Computed values

## subsurface interstitial F under the Mo/Si-terminated tetragonal MoSi2(110) surface, most favorable subsurface site in the 2.15–4.3 Å depth range for the most weakly adsorbed atom at a coverage of 5.6 F atoms per nm² (3 per supercell), the rest left on the surface
rev-vdW-DF2 results
remark: this method missed its lab check on pure metals; run without spin, though it may be magnetic; metastable, as a structure with a displaced host atom lies over 1 eV lower
energy relative to the F adatom: 4.87 eV

## β-Si3N4, Tc on the Si site, charge -2, spin 1/2, about C1 symmetry, nucleus: Si with 4 N at 1.64 to 1.77 Å, 2.94 Å from the atom with the most spin
HSE06 results
remark: the isotropic part lacks core polarization
²⁹Si Fermi contact term: -17.5 MHz
²⁹Si anisotropic hyperfine parameter b (with A∥ = a + 2b): -1.31 MHz

## α-cristobalite SiO2(101) with 4.9 single silanols per nm², surface O atom (bonded to H and Si, and to Co of the adsorbate; level with the adsorbate-free surface's top heavy atom) beside the adsorbed product of the step O-H* + Co(iPr-amd)2 → O-Co(iPr-amd)* + HiPr-amd (iPr-amd = N,N'-diisopropylacetamidinato), coverage 0.61 per nm²
HSE06 ΔSCF on r2SCAN+rVV10 geometries results
remark: its lab check passed, but had no case like this; the product may have lower forms
O 1s core ionization energy (relative to the vacuum level of the surface with no adsorbate, calibrated using one experimental peak): 539.26 eV
O 1s chemical shift referenced to the substrate's own O 1s line: 1.31 eV

## C-type Y2O3, Ge on the Y site adjacent to an Y-site vacancy, charge -2, on the Y site with 6 O at 2.28 Å and the Y site with 6 O at 2.25 to 2.33 Å, atom: O with 3 Y at 2.13 to 2.24 Å, 2.6 Å from the defect
HSE06 ΔSCF on r2SCAN geometries results
remark: such values missed their lab check
O 1s core-level shift relative to the perfect crystal: -1.30 eV

## Ge(111), with one H on each top Ge atom, etch step (*Ge)GeF3 + HF(g) + H2O(g) → *GeH + GeF4(g) + H2O(g) (HF breaking the last Ge-Ge back bond, with H2O as the proton's relay; once the site has reacted with 2 HF), 1.25 nm² cell
transition-state theory on rev-vdW-DF2//r2SCAN+rVV10 results
remark: r2SCAN+rVV10 missed its lab check on barriers; a barrierless path may exist; a lower path may exist; other bonds change too; the products lie above the transition state
base-10 logarithm of the first-order rate constant in s⁻¹ for reaction of the adsorbed reactant at 25 °C: -18.7
base-10 logarithm of the first-order rate constant in s⁻¹ for reaction of the adsorbed reactant at 250 °C: -5.7
base-10 logarithm of the first-order rate constant in s⁻¹ for reaction of the adsorbed reactant at 600 °C: 1.2

## reaction Ni(CH2CHCH2)(Cp)* → Ni(CH2CHCH)(Cp)* + H* on Si-terminated NiSi2(111) precovered with 5.2 I per nm², in-plane cell area 1.15 nm²
harmonic transition-state theory on optB88-vdW//rev-vdW-DF2 results
remark: the same calculation in rev-vdW-DF2 missed its lab check on clean surfaces' barriers; the barrier may be too high, as the path starts above the reactants' lowest state; the barrier may be too low, as DFT didn't follow the whole path; may be too fast, as any rise to the separated fragments isn't counted
log10 of the rate constant of the forward reaction in s⁻¹ at 200 °C: 4.1
log10 of the rate constant of the forward reaction in s⁻¹ at 300 °C: 5.6
log10 of the rate constant of the forward reaction in s⁻¹ at 400 °C: 6.6

## solid Ti(C16H29Si)(C7H7) (C16H29Si has SMILES Cc1c(C(C)C)c(C(C)C)c(C)[c-]1[Si](C)(C)C, C7H7 has SMILES C1=CC=C[CH-]C=C1), molecular crystal, space group Cmce, 4 formula units per primitive cell, hypothetical packing copied from the Zr analogue
rev-vdW-DF2 results
density: 1.242 g/cm3
shortest lattice parameter: 13.769 Å
intermediate unit cell dimension: 14.541 Å
longest unit-cell edge: 20.750 Å

## Ga vacancy near the interface of SiO2 on polar Al0.25Ga0.75N, 5.8 Å deep in Al0.25Ga0.75N, measured from interface 1 (metal-polar (0001) face of Al0.25Ga0.75N against SiO2), 4 N neighbours
TASK results
remark: one site in one model; a metastable level in HSE06; the defect moves or rebonds away from this site; an unsure charge correction; a broken-symmetry spin state; the same calculation in HSE06 missed its lab check
E(+3/0) − E_V, with E_V of Al0.25Ga0.75N: 0.52 eV

## AlSb (F-43m), in shear on (111) along [11-2], other stresses relaxed
r²SCAN results
remark: this method missed its lab check
theoretical strength in shear τ_th (first local maximum of the Cauchy stress): 4.39 GPa
theoretical shear strength normalised by the shear modulus: 0.163

## CH2CHCHCH2/Rh(100), in-plane cell area 1.16 nm²
rev-vdW-DF2 results
remark: at best metastable in rev-vdW-DF2; a forced packing, past saturation
average adsorption energy per adsorbate at a coverage of 4.3 nm⁻² (negative if bound): -1.54 eV

## Mo(110) covered by half a monolayer of O in 3-fold hollow sites with (2×1) periodicity, band of the bend of OH bonded to three Mo (the higher in wavenumber of 2 such; one mode per cell) at the reacting site after the step H2O → OH* + H* (H2O dissociates at a bond to H), in-plane cell area of 1.1 nm²
r2SCAN+rVV10 results
remark: not checked against measurements; the product may have lower forms
IR band intensity per simulation cell (electric field along the surface normal): 0.7 km/mol

## polar o-HfO2 with 3.12% of the cations replaced by Be and 1.56% of the O sites left vacant as compensation, (001) thin film, in-plane biaxial strain 0%, one Hf31BeO63 quasirandom supercell, homogeneous ferroelectric switching with the path passing through the tetragonal polymorph
HSE06 on r2SCAN+rVV10 geometries results
remark: not checked against measurements; the tetragonal structure is distorted
ferroelectric switching barrier: 48.8 meV per formula unit

## rutile TiO2 (P42/mnm), Y on Ti's site, charge 0, spin 1/2, about C1 symmetry, nucleus: Y with 6 O at 2.15 to 2.20 Å, part of the defect, 3.52 Å from the atom with the most spin
HSE06 results
remark: the isotropic part lacks core polarization
isotropic HFCC of ⁸⁹Y: 0.27 MHz
anisotropic ⁸⁹Y hyperfine parameter b (A∥ = a + 2b): -0.06 MHz

## TS4 for the aqueous cleavage of the Si-O bond in the SiF3-OSiH3 cluster model of SiO2 by F⁻, 4 further explicit waters, etchant at 1 mol/L, associative path; at this point: H transfer
ωB97M-V/SMD//B3LYP-D4 results
Si–O(leaving group) Wiberg bond index: 0.43
IAO charge on the central Si atom: 1.96 e
IAO charge on the leaving O: -0.91 e

## monoclinic ZrO2 (P21/c), La on the Zr site adjacent to Y on the Zr site, charge -1, spin 1/2, about C1 symmetry, nucleus: Y with 7 O at 2.16 to 2.48 Å, part of the defect, 2.17 Å from the atom with the most spin
PBEsol on HSE06 geometries results
remark: this charge is never the stable one
site spin magnetisation (Voronoi-cell integration): -0.005 electrons

## fivefold-coordinated site on GaF3(01-12), ligand transfer F* + SOCl2 → Cl* + SOFCl, which hands Cl to a top Ga atom (originally bonded to 5 F), surface area of 2.01 nm² per cell
ωB97M-V//r2SCAN+rVV10 results
remark: not checked against measurements; the ligand ends on another atom
energy change of reaction, separated reactants to products after desorption: -0.42 eV
ΔE_des of the gaseous product: 0.49 eV

## amorphous In-Ga oxide (In:Ga = 2:1), O atom (of a hydroxyl; neighbours Ga at 1.94 Å (which has 5 O), In at 2.26 Å (4 O), In at 2.50 Å (6 O); H at 0.983 Å; 0.98 Å from the defect) at interstitial H (charge -1; as a hydroxyl; nearest metals Ga at 2.5 Å, In at 2.7 Å, In at 2.8 Å, In at 3.0 Å and In at 3.1 Å)
r²SCAN results
remark: not checked against measurements; a learned potential made the glass; it may ionize in a larger cell; metals trap two of the electrons, and in HSE06 such forms are almost never as stable as charge +1; includes a lasting rearrangement of the glass; without the cell's charged background, about 0.2 eV higher per unit of positive charge; with the core hole its sign may differ
initial-state O 1s binding energy relative to the average for oxygen in the defect-free film: 0.27 eV
initial-state oxygen 1s core-electron binding energy minus that of the same atom without the defect: -0.01 eV

## Al3 Sc1 (Pm-3m), Cd diffusing by the vacancy mechanism, on the Al sublattice, in a pair with one Al vacancy
optB86b-vdW on r2SCAN geometries results
remark: the same calculation in r2SCAN missed its lab check
E_a for diffusion at constant c_v: 0.93 eV

## non-crystalline GeSe, one H2O molecule, single-cell bottleneck, center-to-nearest-atom distance 1.66 Å in the pristine glass, closest approach 2.19 Å between H and Se, evaluated at the transition state
r2SCAN+rVV10 results
remark: a learned potential made the glass; a lower path may be missing
highest harmonic normal-mode frequency of the gas species with the glass network fixed: 3570 1/cm
harmonic wavenumber ν̃ of the 2nd highest guest mode in a rigid glass matrix: 3450 1/cm
3rd highest guest harmonic frequency in the frozen-host approximation: 1570 1/cm
rigid-host harmonic frequency ω of guest mode 4 (in descending order of frequency): 560 1/cm
rigid-host harmonic frequency ω of guest mode 5 (in descending order of frequency): 380 1/cm
rigid-host harmonic frequency ω of guest mode 6 (in descending order of frequency): 330 1/cm

## Cu2O (Pn-3m), Zn on Cu's site next to interstitial H, charge 0, C1 but nearly Cs symmetry
HSE06 at r2SCAN's lattice results
remark: the structure may be metastable in r2SCAN
d(H–Zn) at the defect: 1.617 Å

## porous organosilicate glass (SiCOH) with two methyl groups to three Si (modelled as Si27C18O45H54), reaction Si-CH3 + H2S → Si-SH + CH4 of one molecule with one Si-CH3 bond, at one 1.84 Å bond picked for a low transition state, with the attacked Si bonded to 3 O and 1 C, and the leaving C to 3 H and 1 Si at angles of 111°, 111° and 112° to the bond
PBE0-D3(BJ) on r2SCAN+rVV10 geometries results
remark: the same calculation in r2SCAN+rVV10 missed its lab check on reaction energies; the glass is a bond-switching model
net reaction energy (zero at infinitely separated molecule and glass, byproduct evolved as free gas, exothermic negative): -0.67 eV

## rock salt MgO, N on the O site adjacent to Ti on the Mg site, charge +2, spin 1/2, about C2v symmetry, nucleus: N with 1 Ti at 2.00 Å and 5 Mg at 2.18 to 2.25 Å, part of the defect and with the most spin
HSE06 results
principal component of A(¹⁴N) with the smallest absolute value: -20.9 MHz
nitrogen-14 hyperfine interaction tensor eigenvalue with the middle absolute value: -21.5 MHz
principal ¹⁴N hyperfine coupling constant of largest magnitude: 81.2 MHz
core-polarization contribution to the ¹⁴N isotropic hyperfine coupling constant: -34.8 MHz

## short-circuited metal-insulator-metal stack (metal: V(110), insulator: wurtzite Al0.75Sc0.25N(0001)), 8 cation planes thick, ordered alloy with zigzag chains of the minority cation, bcc V strained to the film, single domain
PBEsol with a finer k-mesh on r2SCAN+rVV10 geometries results
remark: the same calculation in HSE06 missed its lab check; the electrode is strained by up to 5.3%; an interface reacted
electron barrier height for polarization directed away from the interface: 0.93 eV
Schottky barrier for electrons Φ_Bn (P toward the contact): 1.44 eV
hole SBH at the interface on the tail side of the polarization vector: 2.70 eV
p-type SBH (polarization into the interface): 2.20 eV

## Si2N2O (Cmc21), B migration by the interstitial mechanism, path: the lowest for long-range travel along one line, charge +3
r²SCAN results
remark: a rival form or path lies close; not checked against measurements
diffusion barrier at -1.5% volume change under isotropic (hydrostatic) strain: 1.545 eV
diffusion barrier at +1.5% volume change under isotropic (hydrostatic) strain: 1.591 eV
migration barrier E_m (ε_biaxial = -2%, (001) plane): 1.783 eV
hopping barrier at ε = -1% under uniaxial stress σ ∥ [100]: 1.694 eV
hopping barrier at ε = +1% under uniaxial stress σ ∥ [100]: 1.430 eV